Calculated properties

* B3 BeS, biaxially strained by -1.5% in the (111) plane, cell otherwise fixed: WC strain-induced change in total energy 5.706 meV per atom, average in-plane normal stress (+ tensile, − compressive) -3.990 GPa